{"formula": "orthorhombic HNiTe2", "sg": "Pmn21, No. 31", "xc": "r²SCAN+rVV10", "remark": "doubtful", "extinction coefficient at 589 nm": 2.581}
{"formula": "orthorhombic Al4Au3AgO8", "sg": "Imm2, No. 44", "xc": "GGA-PBEsol", "atomic volume [Å^3/atom]": 11}
{"formula": "orthorhombic AlGaSbAs", "sg": "Pmm2, No. 25", "xc": "v2-sregTM", "calculated VBM–CBM gap [eV]": 0.4}
{"formula": "BaBiO3", "sg": "Pm-3m", "xc": "RPA@r²SCAN", "formation enthalpy [eV atom⁻¹]": -2.0}
{"formula": "rhombohedral IrCo3Ag4Te8", "sg": "R-3m, No. 166", "case": "-2% biaxial strain in the (0001) plane", "xc": "r²SCAN", "atomic volume [Å^3/atom]": 25}
{"formula": "Hf5In3", "sg": "Cmmm", "xc": "r²SCAN", "formation enthalpy [eV atom⁻¹]": -0.2}
{"formula": "trigonal RhRu", "sg": "P-3m1, No. 164", "case": "+3% uniaxial strain along [11-20]", "xc": "r²SCAN", "density of electronic states g(E) within roughly 0.2 eV on either side of the Fermi level [states/eV per atom]": 1.193, "E_strained − E_unstrained [meV/atom]": 14.67, "uniaxial tensile stress (negative in compression) [GPa]": 11.20}
{"formula": "PbHfS3", "sg": "R-3", "case": "+0.75% shear strain between [11-20] and [0001]", "xc": "HSE06", "calculated VBM–CBM gap [eV]": 1.8}
{"formula": "TaAg8", "sg": "I4/mmm", "case": "at 4 GPa", "xc": "GFN1-xTB (tight binding)", "atomic volume [Å^3/atom]": 18}
{"formula": "orthorhombic Al2Sr2O5", "sg": "Immm, No. 71", "xc": "GGA-PBEsol", "formation enthalpy [eV atom⁻¹]": -2.7}
{"formula": "AuAlS2", "sg": "R3m", "xc": "PET-MAD-S 1.6 (machine-learned potential)", "lowest zone-centre optic mode frequency (negative when imaginary) [cm-1]": -66.38}
{"formula": "tetragonal InAlPt", "sg": "P4/nmm, No. 129", "xc": "PET-OMat-S (machine-learned potential)", "atomic volume [Å^3/atom]": 20}
{"formula": "tetragonal AlPt2", "sg": "I4/mmm, No. 139", "xc": "OFR2", "density of electronic states g(E) within roughly 0.2 eV on either side of the Fermi level [states/eV per atom]": 0.347, "Fermi velocity averaged over the Fermi surface [10⁵ m/s]": 8.909}
{"formula": "Mg2Pd5Ag3Au2", "sg": "Cm", "case": "at 7.5 GPa", "xc": "HSE06", "density of electronic states g(E) within roughly 0.4 eV on either side of the Fermi level [states/eV per atom]": 0.243}
{"formula": "hexagonal InAuSc", "sg": "P-62m, No. 189", "xc": "HSE06", "density of electronic states g(E) within roughly 0.2 eV on either side of the Fermi level [states/eV per atom]": 0.189}
{"formula": "tetragonal Au5Ir4", "sg": "I4/mmm, No. 139", "case": "on the lattice of Ir4Pd5", "xc": "GGA-PBEsol", "density of electronic states g(E) within roughly 0.2 eV on either side of the Fermi level [states/eV per atom]": 0.709}